## Fr2PaBr6 [Fm-3m]
r²SCAN+rVV10 results
occupation n_6d per Pa atom: 2.3
occupation n_5f per Pa atom: 1.9
occupied Pa 5f band centre relative to the VBM: -1.34 eV
occupation n_4p per Br atom: 5.4
occupied Br 4p band centre relative to the VBM: -3.43 eV

## AgTiF5 [Immm]
r2SCAN results
density: 3.77 g/cm^3

## PdPtGe2 [P21/m]
r2SCAN results
formation energy: -0.46 eV atom⁻¹

## LaZr4N6 [Cmcm]
r2SCAN results
fraction of daylight transmitted by a 10-nm-thick film: 81 %
hyperbolic window width: 0.31 eV
mean ε2 over 800–2500 nm (interband only, no Drude term): 8.9

## AcScNpO6 [P-31c]
r²SCAN+U results
electric field gradient V_zz at O: 2.23 ×10²¹ V/m²
asymmetry parameter η of the O EFG tensor: 0.32
absolute value of eQV_zz/h at the oxygen nucleus: 1.38 MHz
highest ν_NQR(O): 0.405 MHz

## U2Mn3Si5 [P4/mnc]
r2SCAN results
average U Bader charge: 1.33 e
average Mn Bader charge: 0.12 e
average Si Bader charge: -0.60 e

## K2CaThF8 [I-4m2]
r2SCAN results
energy separation between the two highest valence bands: 0.02 eV

## MnRh3Al4 [Pmmm]
r2SCAN results
average Mn Bader charge: -0.53 e
average Rh Bader charge: -2.29 e
average Al Bader charge: 1.85 e

## SnAs [I4mm]
r²SCAN+rVV10 results
electric field gradient V_zz at Sn: -3.62 ×10²¹ V/m²
asymmetry parameter η of the Sn EFG tensor: 0.00
electric field gradient V_zz at As: -5.78 ×10²¹ V/m²
asymmetry parameter η of the As EFG tensor: 0.00
absolute value of eQV_zz/h at the arsenic nucleus: 43.5 MHz
highest ν_NQR(As): 21.7 MHz

## ZnGaAl2 [P4/mmm]
r2SCAN results
free-carrier plasma energy without interband screening: 11.86 eV
lowest bare plasma energy over all polarisations: 11.73 eV
energy of the lowest-lying plasmon: 14.96 eV
Q_LSP (−ε′/ε″) at 633 nm: 1.8
total solar absorptance of an opaque surface: 10 %
fraction of daylight transmitted by a 10-nm-thick film: 7 %

## ZrTiPd2Cu2Al2 [P-4m2]
r2SCAN results
compression modulus: 155 GPa

## CaCuGe [Pnma]
r2SCAN results
imaginary part of the interband dielectric function at 3 eV: 13
imaginary part of the interband dielectric function at 5 eV: 7.1

## La2RuPt [P4/mmm]
r2SCAN results
shortest La–Ru distance: 3.09 angstrom
shortest La–Pt distance: 3.15 angstrom

## Fe2Co3Pt [P-1]
r2SCAN results
occupation n_3d per Fe atom: 6.7
Fe 3d-band center vs. E_F (occupied states): -3.07 eV
occupation n_3d per Co atom: 7.7
Co 3d-band center vs. E_F (occupied states): -2.71 eV
occupation n_5d per Pt atom: 9.0
Pt 5d-band center vs. E_F (occupied states): -4.18 eV

## CaCu2 [Imma]
r2SCAN results
hyperbolic window width: 0.00 eV
mean ε2 over 800–2500 nm (interband only, no Drude term): 31

## NaLiSc2F8 [Cmmm]
r²SCAN shifted to the HSE06 gap results
direct-transition absorption onset at α = 1 × 10⁴ cm⁻¹: 8.71 eV
calculated absorption threshold measured from the band-gap energy: 0.25 eV
direct-transition absorption onset at α = 10 × 10⁴ cm⁻¹: 9.20 eV
α at 589 nm (direct transitions only): 0.00 per μm
photovoltaic efficiency limit of a 0.5 μm film from direct optical transitions: 0.0 %